Computed values

| formula | system | functional | remark | stable charge with the Fermi level at the VBM of amorphous In3GaZn2O8 [e] | stable charge with the Fermi level at the CBM of amorphous In3GaZn2O8 [e] |
|---|---|---|---|---|---|
| substitutional C on an O site near the amorphous Al2O3/amorphous In3GaZn2O8 interface | 0.3 angstroms inside the Al2O3 (amorphous) from interface 1 | TASK | one site in one model; shallow levels aren't counted; includes a wider rearrangement of the stack | 6 | -2 |